r2SCAN run on Ag3Au3Al2 (P-62m, #189) finished: states at Fermi level with spin-orbit coupling = 0.24 per eV per atom
r2SCAN+rVV10 run on GaAlF4 (C2/m, #12) finished: mean Bader charge (Ga) = 0.89 e, mean Bader charge (Al) = 2.65 e, mean Bader charge (F) = -0.88 e
r2SCAN run on Nb3Rh2In3 (P-62m, #189) finished: states at the Fermi level per eV per atom of its element (Nb 4d) = 0.70, states at the Fermi level per eV per atom of its element (Rh 4d) = 0.36, states at the Fermi level per eV per atom of its element (In 5s) = 0.033, states at the Fermi level per eV per atom of its element (In 5p) = 0.12
r2SCAN+rVV10 run on Ba4N2IBr (R-3m, #166) finished: mean Bader charge (Ba) = 1.33 e, mean Bader charge (N) = -1.86 e, mean Bader charge (I) = -0.79 e, mean Bader charge (Br) = -0.82 e